DFT results

MnNbOF5·4H2O (P21)
functional: r2SCAN+U+rVV10
abs(C<sub>Q</sub>) for Nb: 97.0 MHz
highest ν<sub>NQR</sub>(Nb): 16.1 MHz